## Pb3HgZnS5 [R3m]
SevenNet-0 (machine-learned potential) results
remark: without LO-TO splitting
highest Γ-point phonon frequency: 268 cm⁻¹

## tetragonal Ag1 Au1 Si1 Te4 Zn1 [I-4, tetragonal]
PBEsol results
remark: without LO-TO splitting
highest Γ-point phonon frequency: 331 cm⁻¹

## hexagonal Ge2 Ir6 Si1 [P-62m, hexagonal]
r2SCAN results
remark: without LO-TO splitting
highest Γ-point phonon frequency: 341 cm⁻¹

## UBi2O6 [P-3m1], +3% biaxial strain in the (0001) plane
PBEsol results
remark: without LO-TO splitting
highest Γ-point phonon frequency: 642 cm⁻¹

## tetragonal As3 Ga2 In4 Sb3 [P-4m2, tetragonal]
PBEsol results
remark: without LO-TO splitting
highest Γ-point phonon frequency: 230 cm⁻¹

## tetragonal Co1 Mn6 Ni3 [P4mm, tetragonal]
MEAM (force field) results
remark: without LO-TO splitting
highest Γ-point phonon frequency: 266 cm⁻¹

## tetragonal Pb2 Si13 Sn1 [P-42m, tetragonal]
SG4 results
remark: without LO-TO splitting
highest Γ-point phonon frequency: 473 cm⁻¹

## MnIr2Ga4 [R-3m]
MACE-MPA-0 (machine-learned potential) results
remark: without LO-TO splitting
highest Γ-point phonon frequency: 228 cm⁻¹

## monoclinic Al2 C1 La2 Mo2 [C2/m, monoclinic]
MACE-MPA-0 (machine-learned potential) results
remark: without LO-TO splitting
highest Γ-point phonon frequency: 574 cm⁻¹

## tetragonal Al2 Ga3 N2 Sb3 [I-4m2, tetragonal]
MACE-MPA-0 (machine-learned potential) results
remark: doubtful: it relaxed to a cell whose proportions differ from the given one's by over 8%; without LO-TO splitting
highest Γ-point phonon frequency: 498 cm⁻¹

## rhombohedral Ac1 Bi1 Cd2 O6 [R3, rhombohedral]
MACE-MPA-0 (machine-learned potential) results
remark: without LO-TO splitting
highest Γ-point phonon frequency: 569 cm⁻¹

## Rh2AuGe [Fm-3m]
PBEsol+SOC results
remark: without LO-TO splitting
highest Γ-point phonon frequency: 191 cm⁻¹

## monoclinic Hg1 Pb1 S3 Se1 Zn2 [Cm, monoclinic]
PET-OMat-S (machine-learned potential) results
remark: without LO-TO splitting
highest Γ-point phonon frequency: 298 cm⁻¹

## monoclinic Co3 Fe2 Ni4 [C2/m, monoclinic]
SevenNet-0 (machine-learned potential) results
remark: without LO-TO splitting
highest Γ-point phonon frequency: 242 cm⁻¹

## tetragonal Ni2 Si2 U1 [P4/nmm, tetragonal]
MACE-MPA-0 (machine-learned potential) results
remark: not the ground state; without LO-TO splitting
highest Γ-point phonon frequency: 346 cm⁻¹

## tetragonal Pb1 S2 [P4/nmm, tetragonal]
PBEsol results
remark: without LO-TO splitting
highest Γ-point phonon frequency: 207 cm⁻¹

## tetragonal La3 Rh1 S2 [I4/mmm, tetragonal]
PBEsol results
remark: without LO-TO splitting
highest Γ-point phonon frequency: 244 cm⁻¹

## Ir2Rh4Al3Sn3 [Pmmm]
PET-OMat-S (machine-learned potential) results
remark: without LO-TO splitting
highest Γ-point phonon frequency: 325 cm⁻¹

## trigonal Hf1 O6 Sr1 Te1 [P312, trigonal]
SevenNet-l3i5 (machine-learned potential) results
remark: without LO-TO splitting
highest Γ-point phonon frequency: 661 cm⁻¹

## Ni3In2Te2 [C2/m]
PET-OMat-S (machine-learned potential) results
remark: without LO-TO splitting
highest Γ-point phonon frequency: 234 cm⁻¹

## Ti2TaCu3 [Cmmm]
PET-MAD-S 1.6 (machine-learned potential) results
remark: without LO-TO splitting
highest Γ-point phonon frequency: 237 cm⁻¹

## monoclinic Ge4 Si7 Sn1 [Cm, monoclinic]
PET-OMat-S (machine-learned potential) results
remark: without LO-TO splitting
highest Γ-point phonon frequency: 454 cm⁻¹

## triclinic Al2 Ge8 H26 N4 [P-1, triclinic]
rVV10 results
remark: without LO-TO splitting
highest Γ-point phonon frequency: 2112 cm⁻¹

## orthorhombic Ag2 Al6 Ir1 Ni1 [Amm2, orthorhombic]
PET-OMat-S (machine-learned potential) results
remark: without LO-TO splitting
highest Γ-point phonon frequency: 352 cm⁻¹

## cubic Al1 Mn1 Nb1 Ni1 [F-43m, cubic]
MACE-MPA-0 (machine-learned potential) results
remark: without LO-TO splitting
highest Γ-point phonon frequency: 284 cm⁻¹

## orthorhombic Co2 Hf3 Pd2 Si5 [Pmm2, orthorhombic]
MACE-MPA-0 (machine-learned potential) results
remark: without LO-TO splitting
highest Γ-point phonon frequency: 375 cm⁻¹

## orthorhombic Cu5 Hg1 [Amm2, orthorhombic]
PBEsol results
remark: without LO-TO splitting
highest Γ-point phonon frequency: 227 cm⁻¹

## tetragonal Co1 Fe6 Ni3 [P4mm, tetragonal]
SevenNet-l3i5 (machine-learned potential) results
remark: without LO-TO splitting
highest Γ-point phonon frequency: 296 cm⁻¹

## rock-salt YN [Fm-3m, cubic], ε_biax = +0.8% in the (110) plane
r2SCAN results
remark: without LO-TO splitting
highest Γ-point phonon frequency: 205 cm⁻¹

## rhombohedral Al1 O6 Sc1 Y2 [R-3, rhombohedral], [0001] axis strained uniaxially by -1.6%
SevenNet-l3i5 (machine-learned potential) results
remark: without LO-TO splitting
highest Γ-point phonon frequency: 697 cm⁻¹

## S2 W1, two-dimensional crystal
LDA results
remark: without LO-TO splitting
highest Γ-point phonon frequency: 443 cm⁻¹

## cubic Ag4 Hf1 Zn1 [F-43m, cubic]
PET-OMat-S (machine-learned potential) results
remark: without LO-TO splitting
highest Γ-point phonon frequency: 281 cm⁻¹